Computed values

We ran HSE06 on ZnMn2TiO6 (space group R3) (-0.75% equibiaxial strain in (0001)) and found that its net magnetic moment μ is 0.20 μ_B/atom.